Relaxed structures from a DFT study of interstitial H in amorphous In-Sb oxide (In:Sb = 5:1)

They can include metastable forms and reference structures, such as a clean host or a free molecule. Learned potentials proposed many of the starting structures, and made any amorphous part.

A periodic cell (HIn50O100Sb10, charge +1), relaxed in r2SCAN:
161
Lattice="12.8033 0 0 0 12.8033 0 0 0 12.8033" pbc="T T T"
O 12.134 10.269 0.109
O 9.022 9.754 0.323
O 4.016 4.504 0.569
Sb 1.121 10.907 0.726
In 0.4 3.287 0.821
O 4.256 7.084 0.802
In 3.838 2.462 1.042
O 7.743 12.409 0.98
O 3.114 11.591 1.066
O 5.793 1.943 1.218
In 2.205 7.677 1.239
O 8.352 2.525 1.333
O 5.57 10.269 1.343
O 1.887 2.107 1.534
O 6.789 4.783 1.524
O 7.841 7.606 1.481
O 0.153 7.708 1.459
O 11.6 2.288 1.599
In 5.836 8.209 1.595
In 11.312 0.24 1.857
O 0.635 5.022 1.854
In 11.562 6.125 1.872
O 0.38 12.293 1.895
O 9.909 4.99 2.134
In 9.092 9.121 2.302
In 4.393 5.471 2.429
O 1.287 9.889 2.387
Sb 6.864 3.003 2.518
Sb 4.155 10.877 2.529
In 9.94 2.988 2.647
O 10.577 7.881 2.611
In 8.14 5.987 2.766
O 4.027 8.987 2.931
In 7.537 12.51 3.016
O 9.73 0.524 3.089
O 2.595 6.641 3.073
O 5.189 3.688 3.165
O 5.843 6.734 3.297
In 12.403 8.628 3.292
O 7.838 10.332 3.263
O 5.42 11.984 3.465
In 1.585 2.015 3.579
O 2.791 4.068 3.569
Sb 1.258 5.239 3.722
O 7.063 1.596 3.798
O 7.992 4.104 3.779
O 12.447 6.334 3.937
In 0.801 11.351 3.947
O 3.547 1.529 3.979
O 11.662 10.452 4.04
O 2.918 11.401 3.963
O 0.231 3.583 4.105
O 0.364 0.593 4.395
O 8.23 7.221 4.574
O 10.197 2.789 4.727
In 3.123 8.144 4.655
O 1.09 8.558 4.786
In 4.342 3.199 4.944
In 4.141 12.704 5.091
In 9.74 0.706 5.164
O 7.998 12.227 5.183
In 7.415 10.256 5.269
In 6.2 6.741 5.44
O 1.624 5.66 5.602
O 10.957 8.068 5.573
In 11.727 3.683 5.722
In 8.187 3.628 5.845
O 4.18 6.758 5.814
O 6.166 4.432 5.946
O 5.967 8.976 5.923
In 0.111 7.153 6.034
O 0.619 11.183 6.136
Sb 9.255 7.363 6.241
In 11.435 10.176 6.151
O 9.618 5.321 6.319
O 3.317 9.491 6.258
O 5.543 11.597 6.304
O 10.976 12.345 6.298
O 5.385 1.907 6.419
In 0.682 0.479 6.457
O 2.782 0.459 6.597
O 8.575 1.752 6.59
O 8.771 9.267 6.568
In 7.035 0.393 6.848
O 0.444 2.607 6.767
O 3.641 4.023 6.765
O 12.238 5.396 6.972
O 7.557 6.811 7.119
In 1.624 4.318 7.325
Sb 4.933 9.956 7.317
O 0.178 8.718 7.419
In 1.772 10.173 7.491
O 10.796 3.422 7.714
Sb 5.373 3.546 7.668
In 3.789 6.566 7.858
Sb 10.631 5.301 8.146
O 10.224 7.23 8.072
O 8.425 11.904 8.143
O 7.24 3.488 8.214
O 10.674 10.166 8.245
In 3.981 0.421 8.281
O 3.612 11.065 8.261
In 10.47 12.344 8.321
O 12.646 0.322 8.361
O 1.891 6.108 8.418
O 4.593 8.374 8.432
O 5.36 5.349 8.529
O 6.021 0.49 8.665
In 8.501 9.688 8.682
In 12.278 2.371 8.802
O 6.337 10.228 8.753
O 4.33 2.519 8.921
In 7.288 6.029 9.063
O 10.237 1.508 9.237
In 11.936 8.775 9.219
O 1.199 3.457 9.29
O 9.108 4.899 9.368
O 0.961 10.33 9.497
In 8.445 2.728 9.731
O 11.748 5.383 9.736
O 7.633 7.963 9.804
O 2.58 0.481 9.857
In 7.142 12.121 9.872
In 0.628 12.378 10.161
In 2.876 2.6 10.388
In 1.1 5.601 10.394
In 5.491 8.82 10.36
O 11.152 12.067 10.385
O 0.539 7.772 10.497
O 3.088 4.664 10.676
O 3.77 7.514 10.71
In 2.333 9.106 10.671
O 8.369 10.6 10.72
O 8.543 0.734 10.944
O 12.44 1.563 10.927
O 10.635 8.767 10.975
O 4.023 10.309 10.968
Sb 10.541 1.077 11.176
O 7.034 2.947 11.295
H 12.75 3.206 11.262
O 9.984 2.965 11.436
In 10.482 4.999 11.411
O 5.747 5.891 11.364
O 5.957 12.367 11.649
In 3.717 12.273 11.654
O 0.068 4.051 11.759
O 8.64 5.947 11.807
In 8.492 8.023 11.845
In 10.312 10.758 11.816
Sb 3.883 5.927 11.922
O 3.653 1.562 12.016
O 1.515 11.958 11.967
O 6.514 8.795 12.196
In 7.091 4.685 12.334
In 12.29 8.183 12.316
O 2.003 6.328 12.36
In 7.214 1.249 12.589
O 11.348 6.362 12.61
O 1.821 9.253 12.685
In 7.04 10.797 12.711
O 10.492 12.789 12.777

A periodic cell (HIn50O100Sb10, charge +1), relaxed in HSE06:
161
Lattice="12.8033 0 0 0 12.8033 0 0 0 12.8033" pbc="T T T"
O 12.137 10.251 0.07
O 9.002 9.745 0.293
O 4.006 4.526 0.59
Sb 1.098 10.904 0.722
In 0.394 3.308 0.849
O 4.233 7.084 0.815
In 3.834 2.485 0.972
O 7.703 12.399 0.98
O 3.097 11.577 1.067
O 5.785 1.985 1.19
In 2.183 7.652 1.222
O 5.547 10.24 1.346
O 8.363 2.492 1.374
O 0.146 7.72 1.446
O 6.825 4.756 1.526
O 7.791 7.608 1.522
O 1.906 2.158 1.554
O 11.584 2.321 1.616
In 5.8 8.194 1.623
In 11.278 0.281 1.821
O 0.62 5.031 1.882
In 11.554 6.15 1.888
O 0.323 12.286 1.868
O 9.904 5.034 2.182
In 9.066 9.109 2.266
O 1.256 9.918 2.389
Sb 6.86 2.989 2.515
In 4.356 5.457 2.46
Sb 4.134 10.869 2.522
O 10.599 7.938 2.577
In 9.932 3.036 2.663
In 8.107 5.975 2.782
O 4.024 9.001 2.964
In 7.535 12.492 3.018
O 9.728 0.454 3.097
O 2.574 6.657 3.073
O 5.223 3.711 3.195
O 5.814 6.713 3.309
In 12.42 8.648 3.285
O 7.873 10.332 3.278
O 5.399 11.965 3.445
In 1.622 2.043 3.591
O 2.812 4.112 3.591
Sb 1.259 5.256 3.736
O 7.023 1.567 3.764
O 8.006 4.066 3.778
O 12.453 6.346 3.934
In 0.787 11.384 3.94
O 2.9 11.419 3.938
O 3.554 1.55 4.038
O 0.271 3.595 4.131
O 11.695 10.444 4.076
O 0.432 0.611 4.417
O 8.23 7.188 4.585
O 10.245 2.758 4.711
In 3.109 8.146 4.667
O 1.085 8.54 4.79
In 4.378 3.203 4.961
In 4.132 12.683 5.077
In 9.731 0.689 5.152
O 7.973 12.22 5.192
In 7.441 10.247 5.272
In 6.192 6.754 5.44
O 1.613 5.673 5.611
O 10.939 8.061 5.586
In 11.748 3.651 5.731
In 8.179 3.635 5.846
O 4.184 6.785 5.834
O 5.977 9.001 5.931
O 6.186 4.45 5.975
In 0.085 7.153 6.026
Sb 9.253 7.346 6.245
In 11.458 10.179 6.159
O 0.631 11.198 6.151
O 9.598 5.302 6.338
O 3.324 9.499 6.253
O 5.514 11.613 6.316
O 10.942 12.324 6.295
O 5.423 1.943 6.434
In 0.74 0.486 6.472
O 8.559 1.755 6.539
O 2.82 0.452 6.612
O 8.758 9.238 6.576
In 7.031 0.398 6.847
O 0.47 2.609 6.774
O 3.664 4.024 6.774
O 12.223 5.393 6.954
O 7.552 6.811 7.097
In 1.645 4.321 7.317
Sb 4.931 9.962 7.311
O 0.183 8.713 7.419
In 1.778 10.164 7.483
O 10.825 3.418 7.722
Sb 5.389 3.546 7.679
In 3.809 6.563 7.87
Sb 10.639 5.289 8.138
O 10.21 7.197 8.057
O 8.424 11.905 8.148
O 7.239 3.465 8.24
O 10.679 10.16 8.233
In 3.995 0.396 8.292
O 3.607 11.048 8.256
In 10.467 12.338 8.309
O 12.652 0.325 8.35
O 1.927 6.078 8.438
O 4.588 8.379 8.424
O 5.382 5.346 8.536
O 6.023 0.465 8.66
In 8.49 9.702 8.663
O 6.326 10.228 8.745
In 12.292 2.364 8.8
O 4.35 2.512 8.919
In 7.313 6.038 9.017
O 10.222 1.497 9.222
In 11.968 8.82 9.227
O 1.215 3.446 9.273
O 9.111 4.904 9.358
O 0.966 10.322 9.493
O 11.747 5.36 9.732
O 2.581 0.473 9.847
In 8.446 2.74 9.755
O 7.632 7.96 9.767
In 7.151 12.123 9.876
In 0.63 12.375 10.15
In 5.461 8.842 10.347
In 2.884 2.601 10.357
In 1.108 5.581 10.396
O 11.141 12.064 10.37
O 0.533 7.772 10.507
O 3.092 4.654 10.709
O 3.764 7.524 10.731
In 2.317 9.101 10.701
O 8.38 10.594 10.695
O 8.538 0.749 10.943
O 12.426 1.546 10.895
O 10.642 8.765 10.965
O 3.994 10.317 10.958
Sb 10.536 1.073 11.14
O 7.079 2.97 11.341
H 12.792 3.161 11.273
O 10.014 2.968 11.405
In 10.462 5.015 11.388
O 5.723 5.889 11.398
In 3.697 12.266 11.648
O 5.955 12.359 11.639
O 0.15 3.999 11.759
O 8.646 5.986 11.812
In 8.467 8.06 11.775
In 10.309 10.754 11.803
Sb 3.876 5.934 11.934
O 3.623 1.551 11.99
O 1.5 11.943 11.961
O 6.507 8.815 12.156
In 7.096 4.725 12.338
In 12.261 8.158 12.309
O 2.002 6.324 12.351
In 7.224 1.252 12.602
O 11.39 6.303 12.612
O 1.832 9.261 12.71
In 7.005 10.794 12.715
O 10.49 12.802 12.743

A periodic cell (HIn50O100Sb10, charge +1), relaxed in r2SCAN:
161
Lattice="12.8033 0 0 0 12.8033 0 0 0 12.8033" pbc="T T T"
O 10.263 0.053 0.044
O 9.067 9.755 0.317
O 12.009 10.484 0.303
In 0.12 3.11 0.459
O 4.304 4.553 0.574
Sb 1.091 10.973 0.734
O 4.259 7.183 0.805
O 3.113 11.533 1.022
O 7.586 12.443 1.002
In 3.752 2.558 1.11
O 1.775 2.15 1.238
O 0.033 7.677 1.348
In 2.196 7.896 1.315
O 5.733 2.139 1.407
O 8.318 2.511 1.363
In 11.68 5.974 1.388
O 5.599 10.254 1.396
O 7.848 7.591 1.506
O 6.919 4.935 1.662
In 5.847 8.21 1.705
In 11.29 0.008 1.842
O 0.556 4.746 1.812
O 10.063 4.831 1.767
O 11.81 2.071 1.9
O 0.479 12.353 1.987
In 9.164 9.129 2.288
O 1.223 9.814 2.299
In 4.491 5.52 2.478
Sb 4.142 10.876 2.521
In 10.006 2.897 2.557
Sb 6.945 3.13 2.63
O 10.393 7.571 2.649
In 8.605 6.044 2.747
O 3.851 9.008 2.866
O 2.521 6.676 3.006
In 7.538 12.547 3.04
O 9.72 0.372 3.069
In 1.234 1.625 3.155
O 2.982 4.143 3.22
In 12.252 8.374 3.31
O 7.903 10.341 3.257
O 5.391 12.026 3.445
Sb 1.321 5.144 3.548
O 5.543 6.991 3.509
O 5.492 3.97 3.567
O 3.316 1.454 3.728
O 8.306 4.157 3.74
O 7.195 1.667 3.847
O 12.477 6.194 3.883
O 11.564 10.322 3.927
O 2.869 11.427 3.906
In 0.804 11.06 4.046
O 0.649 3.414 4.252
O 0.279 0.375 4.448
O 10.389 2.732 4.62
O 8.223 7.197 4.614
In 4.121 3.048 4.746
In 3.205 7.979 4.692
O 1.096 8.597 4.691
In 4.09 12.735 5.026
In 9.774 0.714 5.113
O 8.004 12.239 5.206
In 7.424 10.278 5.254
O 1.767 5.706 5.419
In 11.911 3.639 5.606
In 6.216 6.696 5.574
O 11.033 8.088 5.578
In 8.371 3.643 5.802
In 0.181 7.13 5.951
O 6.05 8.981 5.969
O 6.487 4.529 6.128
O 4.215 6.81 6.141
O 3.391 9.536 6.139
In 11.181 10.286 6.053
O 5.342 1.896 6.245
O 9.682 5.407 6.231
O 0.488 11.054 6.216
Sb 9.288 7.412 6.256
O 5.52 11.629 6.262
O 11.01 12.453 6.35
In 0.626 0.421 6.471
O 2.724 0.42 6.536
O 8.647 1.754 6.509
O 3.787 4.058 6.525
O 8.915 9.373 6.517
In 7.02 0.505 6.821
O 0.6 2.667 6.937
O 12.339 5.354 6.881
In 1.799 4.384 7.056
O 7.649 6.962 7.243
Sb 4.966 9.987 7.287
O 10.78 3.378 7.434
In 1.818 10.055 7.424
Sb 5.435 3.535 7.55
O 0.591 8.347 7.584
Sb 10.663 5.244 8.006
O 10.377 7.205 8.06
In 3.907 0.394 8.226
O 7.127 2.981 8.248
In 3.85 6.562 8.246
O 10.774 10.253 8.185
O 3.587 11.03 8.237
O 8.491 12.007 8.191
O 12.69 0.448 8.443
In 10.518 12.47 8.402
O 4.646 8.447 8.477
O 5.921 0.443 8.6
O 5.497 5.269 8.598
O 2.012 5.679 8.618
In 12.225 2.549 8.731
O 4.126 2.583 8.695
In 8.568 9.785 8.731
O 6.387 10.286 8.736
O 9.076 4.819 9.125
In 12.032 8.774 9.095
In 7.386 6.143 9.233
O 10.373 1.702 9.377
O 0.983 10.292 9.463
O 11.734 4.999 9.617
O 2.664 0.439 9.929
In 8.312 2.825 9.896
O 7.785 8.096 9.889
In 7.128 12.223 9.858
O 1.002 3.061 10.042
In 0.69 12.309 10.127
In 5.538 8.896 10.375
In 3.139 2.547 10.493
O 3.674 7.392 10.533
O 0.463 7.656 10.527
O 11.231 12.278 10.469
In 0.991 5.532 10.615
In 2.293 9.013 10.638
H 0.491 2.586 10.771
O 10.856 9.139 10.793
O 8.367 10.757 10.752
O 8.487 0.864 10.937
O 2.955 4.565 10.971
O 3.972 10.22 11.021
Sb 10.482 1.233 11.316
O 6.798 2.952 11.398
In 10.387 5.097 11.368
O 8.342 5.79 11.44
O 5.669 5.985 11.364
O 12.34 1.743 11.649
O 9.793 3.076 11.568
O 5.936 12.324 11.635
In 3.738 12.224 11.68
In 10.268 10.897 11.793
Sb 3.845 5.984 12
In 8.529 7.868 12.026
O 1.488 12.036 11.985
O 3.887 1.515 12.109
O 12.355 4.813 12.187
O 6.543 8.783 12.212
In 12.184 8.39 12.261
In 6.839 4.687 12.448
O 2.025 6.443 12.49
O 10.567 6.955 12.462
O 1.6 9.295 12.585
In 7.039 1.282 12.665
In 7.066 10.781 12.708

A periodic cell (HIn50O100Sb10, charge +1), relaxed in HSE06:
161
Lattice="12.8033 0 0 0 12.8033 0 0 0 12.8033" pbc="T T T"
O 10.32 0.016 0.022
O 12.091 10.374 0.177
O 9.062 9.718 0.269
In 0.121 3.189 0.491
O 4.154 4.509 0.607
Sb 1.102 10.945 0.723
O 4.266 7.111 0.812
O 7.62 12.367 0.98
In 3.777 2.489 1.054
O 3.107 11.516 1.059
In 2.194 7.773 1.219
O 5.747 2.021 1.309
O 1.775 2.255 1.325
O 0.089 7.663 1.293
O 5.559 10.216 1.332
O 8.35 2.433 1.422
O 7.845 7.563 1.482
O 6.857 4.748 1.596
In 5.839 8.187 1.645
In 11.512 6.152 1.66
In 11.268 0.159 1.848
O 11.678 2.204 1.843
O 0.413 4.833 1.861
O 0.405 12.324 1.936
O 9.873 5.042 1.998
In 9.116 9.115 2.244
O 1.237 9.847 2.329
In 4.438 5.466 2.477
Sb 4.152 10.823 2.523
Sb 6.887 2.97 2.606
In 9.958 3.085 2.593
O 10.571 7.866 2.643
In 8.135 5.987 2.846
O 2.527 6.713 2.994
O 4.018 8.97 2.993
In 7.556 12.44 3.023
O 9.72 0.169 3.122
In 12.407 8.598 3.218
In 1.345 1.834 3.269
O 7.847 10.262 3.263
O 5.369 3.8 3.415
O 2.899 4.207 3.374
O 5.844 6.751 3.365
O 5.385 11.972 3.425
Sb 1.261 5.242 3.564
O 3.364 1.502 3.795
O 7.086 1.514 3.809
O 8.135 4.05 3.793
O 12.463 6.343 3.845
O 2.886 11.402 3.903
O 11.674 10.438 4.022
In 0.812 11.266 4.006
O 0.556 3.538 4.279
O 0.368 0.528 4.463
O 10.367 2.692 4.592
O 8.214 7.228 4.649
In 3.096 8.038 4.728
O 1.078 8.634 4.74
In 4.143 3.089 4.843
In 4.098 12.716 4.995
In 9.748 0.689 5.107
O 8.001 12.17 5.228
In 7.472 10.209 5.272
O 1.697 5.825 5.424
In 11.833 3.594 5.636
In 6.193 6.737 5.575
O 10.951 8.145 5.62
In 8.246 3.657 5.88
In 0.055 7.189 5.914
O 6.02 9.004 5.974
O 6.352 4.545 6.078
O 4.194 6.821 6.054
In 11.318 10.327 6.089
O 3.377 9.541 6.182
O 0.577 11.166 6.218
O 5.383 1.966 6.296
O 9.624 5.373 6.251
Sb 9.265 7.403 6.296
O 5.476 11.661 6.287
O 11.02 12.494 6.361
In 0.715 0.49 6.502
O 2.8 0.493 6.533
O 8.59 1.751 6.461
O 3.718 4.05 6.623
O 8.827 9.313 6.628
In 7.016 0.457 6.785
O 12.276 5.368 6.828
O 0.594 2.715 6.939
In 1.717 4.485 7.018
O 7.613 6.895 7.227
Sb 4.953 10.003 7.296
In 1.814 10.082 7.435
O 10.775 3.365 7.466
O 0.488 8.44 7.524
Sb 5.421 3.557 7.589
Sb 10.646 5.234 8.001
O 10.326 7.17 8.054
In 3.973 0.391 8.221
O 7.187 3.169 8.231
In 3.853 6.569 8.173
O 10.812 10.272 8.167
O 3.594 11.054 8.232
O 8.518 11.992 8.202
O 12.732 0.461 8.45
In 10.54 12.46 8.4
O 4.605 8.452 8.461
O 5.992 0.471 8.59
O 5.478 5.304 8.591
O 2.004 5.75 8.592
In 12.239 2.541 8.734
In 8.555 9.78 8.741
O 6.37 10.278 8.729
O 4.229 2.551 8.762
O 9.103 4.812 9.148
In 12.06 8.825 9.122
In 7.407 6.109 9.204
O 10.408 1.684 9.387
O 1.024 10.28 9.478
O 11.753 5.027 9.573
In 7.161 12.216 9.846
O 2.689 0.416 9.894
In 8.368 2.793 9.866
O 7.756 8.062 9.87
O 1.004 3.021 10.034
In 0.725 12.3 10.122
In 5.541 8.866 10.352
In 3.109 2.518 10.465
O 0.505 7.683 10.533
O 11.263 12.263 10.462
In 1.029 5.532 10.591
O 3.757 7.393 10.587
In 2.337 8.997 10.671
O 8.384 10.739 10.73
H 0.492 2.584 10.782
O 10.818 9.073 10.774
O 8.549 0.839 10.927
O 3.006 4.548 10.886
O 4.006 10.22 10.985
Sb 10.533 1.221 11.321
O 6.882 2.887 11.381
In 10.472 5.085 11.368
O 8.411 5.783 11.435
O 5.703 5.868 11.409
O 9.834 3.065 11.558
O 5.962 12.313 11.61
O 12.362 1.744 11.681
In 3.749 12.192 11.662
In 10.299 10.864 11.778
Sb 3.884 5.911 11.978
In 8.545 7.846 11.996
O 1.522 11.992 11.973
O 3.799 1.468 12.082
O 12.445 4.762 12.07
In 12.171 8.311 12.24
O 6.554 8.75 12.183
In 6.974 4.621 12.399
O 2.063 6.377 12.419
O 10.59 6.902 12.516
In 7.123 1.213 12.642
O 1.753 9.294 12.638
In 7.059 10.743 12.667

A periodic cell (HIn50O100Sb10, charge -1), relaxed in r2SCAN:
161
Lattice="12.8033 0 0 0 12.8033 0 0 0 12.8033" pbc="T T T"
O 10.187 0.152 0.027
In 0.175 3.049 0.324
O 9.067 9.763 0.397
O 4.261 4.621 0.529
O 11.941 10.849 0.575
O 4.261 7.227 0.848
Sb 1.125 11.032 0.789
O 3.177 11.578 1.037
O 7.579 12.478 1.043
In 3.722 2.634 1.053
O 1.784 2.069 1.176
O 5.704 2.205 1.385
O 8.318 2.504 1.371
In 2.159 7.925 1.43
O 7.868 7.583 1.526
O 5.646 10.265 1.472
In 11.759 5.919 1.561
O 0.011 7.723 1.554
O 11.775 2.004 1.669
O 0.696 4.715 1.693
O 10.098 4.756 1.694
O 6.92 4.955 1.651
In 5.873 8.215 1.727
In 11.341 12.718 1.753
O 0.602 12.399 2.107
In 9.214 9.078 2.349
O 1.399 9.854 2.309
In 10.066 2.823 2.547
In 4.462 5.529 2.473
Sb 6.95 3.156 2.617
Sb 4.165 10.902 2.559
In 8.653 6.011 2.736
O 10.358 7.462 2.744
O 3.883 9.021 2.883
O 9.82 0.382 3.069
In 1.268 1.515 3.123
O 3.012 4.019 3.125
O 2.535 6.582 3.078
In 7.591 12.569 3.082
O 8.014 10.364 3.298
Sb 1.331 4.984 3.529
O 5.496 7.005 3.523
O 5.426 12.024 3.499
O 5.522 4.024 3.585
O 8.344 4.141 3.704
In 12.174 8.067 3.75
O 3.324 1.381 3.759
O 7.171 1.694 3.835
O 12.401 5.911 3.791
O 0.516 3.262 4.03
O 2.913 11.39 3.986
O 11.75 10.132 4.096
In 0.82 11.096 4.066
O 0.246 0.356 4.491
O 10.456 2.751 4.641
O 8.169 7.175 4.616
In 4.152 3.003 4.695
In 3.327 8.025 4.689
O 1.196 8.22 4.921
In 9.901 0.674 5.136
In 4.128 12.723 5.102
O 8.032 12.288 5.218
In 7.488 10.315 5.292
O 1.609 5.21 5.486
In 12.022 3.753 5.61
In 6.211 6.662 5.561
O 10.926 8.02 5.577
In 8.46 3.604 5.753
O 6.038 9.036 5.906
O 6.567 4.498 6.134
O 4.203 6.791 6.124
O 5.35 1.869 6.221
O 9.589 5.393 6.243
O 3.42 9.519 6.229
Sb 9.221 7.406 6.28
In 11.432 10.075 6.262
O 0.659 11.079 6.259
O 5.565 11.653 6.33
O 3.866 4.09 6.435
O 11.035 12.294 6.371
In 0.621 0.426 6.509
O 8.722 1.73 6.501
In 0.74 6.915 6.517
O 2.738 0.473 6.574
O 8.856 9.356 6.603
In 7.048 0.552 6.893
O 0.546 2.593 6.859
O 12.194 5.44 6.942
O 7.548 6.984 7.235
Sb 5.018 9.989 7.321
In 2.016 3.993 7.381
O 0.084 8.687 7.445
O 10.812 3.403 7.471
Sb 5.454 3.544 7.503
In 1.842 10.029 7.583
Sb 10.549 5.252 8.025
O 10.177 7.195 8.107
O 7.049 2.815 8.241
O 1.914 5.967 8.227
In 3.872 6.681 8.248
O 8.432 12.077 8.218
In 3.872 0.389 8.277
O 10.645 10.274 8.338
O 3.654 11.027 8.311
In 10.474 12.49 8.383
O 12.623 0.481 8.468
O 5.029 8.352 8.454
O 3.965 2.696 8.59
O 5.461 5.263 8.581
O 5.858 0.477 8.663
H 2.431 8.553 8.681
In 12.22 2.57 8.84
In 8.522 9.81 8.76
O 6.394 10.369 8.819
O 8.899 4.79 9.06
In 7.329 6.229 9.217
O 10.275 1.713 9.341
In 11.973 8.919 9.28
O 1.201 3.476 9.424
O 0.828 10.441 9.578
O 11.566 5.092 9.678
O 2.575 0.515 9.931
In 8.28 2.862 9.878
In 7.095 12.263 9.907
O 7.817 8.13 9.954
In 0.573 12.463 10.245
In 2.981 2.657 10.425
In 0.892 5.497 10.44
In 5.516 8.951 10.441
O 0.416 7.605 10.49
O 11.133 12.271 10.479
O 3.719 7.489 10.557
In 2.253 9.077 10.582
O 8.35 10.801 10.832
O 8.424 0.911 10.941
O 2.911 4.747 10.869
O 10.928 9.162 11.059
O 3.929 10.277 11.086
Sb 10.448 1.254 11.266
O 12.366 1.762 11.306
O 6.799 3.007 11.407
O 5.652 6.043 11.367
In 10.405 5.09 11.525
O 8.386 5.833 11.496
O 9.792 3.084 11.576
In 3.712 12.316 11.683
O 5.903 12.377 11.699
In 10.249 10.944 11.897
O 3.841 1.654 12.01
Sb 3.807 6.096 12.004
O 12.447 4.758 12.097
In 8.551 7.899 12.072
O 1.49 12.139 12.064
O 6.545 8.815 12.26
In 6.824 4.748 12.432
In 12.284 8.232 12.358
O 2.013 6.61 12.532
O 1.409 9.351 12.541
O 10.631 6.914 12.605
In 7.07 1.33 12.686
In 7.062 10.816 12.755

A periodic cell (HIn50O100Sb10, charge -1), relaxed in HSE06:
161
Lattice="12.8033 0 0 0 12.8033 0 0 0 12.8033" pbc="T T T"
O 9.03 9.683 0.32
In 0.263 3.248 0.523
O 11.953 10.887 0.614
O 4.114 4.609 0.65
Sb 1.123 11.046 0.827
O 4.233 7.206 0.856
In 3.81 2.571 0.964
O 7.628 12.381 0.981
O 3.166 11.486 1.068
O 5.761 2.083 1.259
O 1.846 2.256 1.347
In 2.194 7.902 1.339
O 8.351 2.439 1.403
O 5.629 10.199 1.437
O 7.853 7.513 1.508
O 0.083 7.728 1.452
O 11.768 2.086 1.649
O 6.918 4.787 1.615
In 5.856 8.16 1.699
In 11.391 12.778 1.738
In 11.57 6.105 1.776
O 0.515 4.889 1.852
O 10.008 4.852 2.034
O 0.639 12.46 2.127
In 9.113 9.06 2.28
O 1.306 9.863 2.367
In 4.364 5.498 2.54
In 10.048 2.832 2.568
Sb 6.904 3.014 2.596
Sb 4.185 10.846 2.571
O 10.509 7.754 2.726
In 8.349 5.913 2.813
O 9.834 0.308 3.038
O 3.949 8.989 2.978
In 7.609 12.476 3.019
O 2.5 6.7 3.079
In 1.324 1.702 3.263
O 7.938 10.302 3.283
O 5.348 3.799 3.385
O 2.895 4.188 3.43
O 5.721 6.813 3.397
In 12.354 8.533 3.37
O 5.426 11.996 3.453
Sb 1.252 5.18 3.654
O 7.076 1.535 3.77
O 8.148 4.03 3.808
O 3.338 1.471 3.865
O 12.455 6.288 3.904
O 2.949 11.398 3.98
O 11.757 10.377 4.139
In 0.867 11.253 4.127
O 0.437 3.461 4.15
O 0.35 0.491 4.574
O 10.433 2.63 4.601
O 8.217 7.156 4.589
In 3.13 8.079 4.749
In 4.13 3.091 4.846
O 1.095 8.538 4.831
In 9.864 0.618 5.101
In 4.165 12.746 5.062
O 8.041 12.216 5.18
In 7.519 10.258 5.289
In 6.172 6.728 5.52
O 1.603 5.616 5.551
O 10.947 8.031 5.565
In 11.856 3.56 5.703
In 8.204 3.614 5.883
O 6.036 9.033 5.906
O 6.302 4.527 6.045
O 4.175 6.808 6.022
In 0.088 7.103 6.04
O 5.389 1.938 6.273
O 9.572 5.3 6.267
Sb 9.249 7.356 6.251
O 3.412 9.528 6.263
In 11.488 10.139 6.258
O 0.717 11.168 6.315
O 5.565 11.645 6.308
O 8.663 1.718 6.428
O 10.977 12.264 6.355
In 0.787 0.487 6.586
O 2.866 0.49 6.605
O 8.829 9.268 6.596
O 3.683 4 6.659
In 7.071 0.467 6.821
O 0.539 2.618 6.875
O 12.208 5.356 6.928
O 7.557 6.897 7.143
In 1.708 4.316 7.303
Sb 5.021 9.988 7.314
O 0.071 8.725 7.404
O 10.824 3.363 7.609
Sb 5.394 3.554 7.577
In 1.855 10.034 7.613
O 10.186 7.148 8.029
O 7.175 3.108 8.134
Sb 10.564 5.226 8.055
In 3.835 6.682 8.137
O 8.454 11.988 8.176
In 3.998 0.39 8.302
O 10.647 10.22 8.319
O 3.709 11.043 8.31
O 12.633 0.438 8.445
O 4.992 8.334 8.415
In 10.485 12.429 8.363
O 1.968 5.984 8.486
O 6.012 0.495 8.617
O 5.438 5.308 8.575
H 2.45 8.591 8.723
In 8.536 9.763 8.741
O 4.276 2.556 8.818
O 6.401 10.315 8.796
In 12.264 2.487 8.922
O 8.956 4.824 9.142
In 7.329 6.185 9.101
O 10.234 1.618 9.293
In 12.041 8.967 9.283
O 1.223 3.474 9.375
O 0.852 10.449 9.593
O 11.613 5.226 9.663
In 8.331 2.809 9.814
O 2.591 0.473 9.879
O 7.826 8.043 9.898
In 7.149 12.208 9.875
In 0.574 12.467 10.258
In 2.933 2.624 10.368
In 1.009 5.5 10.418
In 5.475 8.911 10.404
O 0.478 7.641 10.473
O 11.111 12.186 10.45
O 3.793 7.477 10.64
In 2.279 9.04 10.61
O 8.366 10.737 10.799
O 8.46 0.852 10.923
O 2.964 4.651 10.948
O 12.387 1.648 11.094
O 10.973 9.12 11.071
O 3.937 10.266 11.066
Sb 10.479 1.191 11.205
O 6.909 2.952 11.375
O 9.877 3.042 11.502
In 10.518 5.054 11.482
O 5.677 5.926 11.473
O 8.504 5.816 11.592
In 3.695 12.278 11.642
O 5.912 12.342 11.641
In 10.264 10.896 11.906
O 3.724 1.585 11.983
O 12.568 4.604 11.952
Sb 3.836 6.028 12.027
In 8.497 7.863 12.017
O 1.497 12.122 12.084
O 6.527 8.774 12.201
In 12.338 8.134 12.295
In 6.972 4.677 12.404
O 2.03 6.565 12.475
In 7.163 1.256 12.64
O 1.458 9.366 12.584
O 10.768 6.785 12.652
In 7.016 10.767 12.689
O 10.258 0.146 12.796
